Simulation summary

| Compound | Symmetry | Theory | Volume [Å³/atom] |
|---|---|---|---|
| hexagonal Cs2Ni3C14Bi4 | P6/m | DFT (r2SCAN) | 19.8 |